formula & space group & measured & theory & remark & formation energy [eV/atom] \\
\hline
niobium subcarbide & Pnma, orthorhombic & Nb2C (α, orthorhombic): formation enthalpy -191.5 kJ/mol & DFT-PBEsol & - & -0.58 \\
In₃Ga₂As₅ & C2, monoclinic & - & SCAN & doubtful: it includes the strain energy of another functional's geometry & -0.34 \\
Mn₂Ni₅Si & Pbam, orthorhombic & - & DFT-r2SCAN & - & -0.36 \\
Lu₃Fe₂Co₆Ni & R3̄m, rhombohedral & - & PET-OMat-S (machine-learned potential) & - & -0.26 \\
NbAg8 & I4/mmm & - & DFT-PBEsol & - & 0.20 \\
Pt₄CoAl₅ & P4/mmm, tetragonal & - & r²SCAN+rVV10 & - & -0.89 \\
Cd4IrAuIn2 & P-6m2 & - & DFT-r2SCAN & - & -0.15 \\
W₆InSn & Pm3̄, cubic & - & SevenNet-l3i5 (machine-learned potential) & - & 0.36 \\
CaVI₄ & P2/m, monoclinic & - & DFT (LDA) & doubtful: it includes the strain energy of another functional's geometry & -1.30 \\
Nb₂Co₃ & I4/mmm, tetragonal & - & DFT-PBEsol & - & -0.06 \\
Ti₂Nb₂WRu₃ & P4mm, tetragonal & - & DFT-PBEsol & - & -0.38 \\
CoPTe & P2₁3, cubic & - & DFT-PBEsol & - & -0.38 \\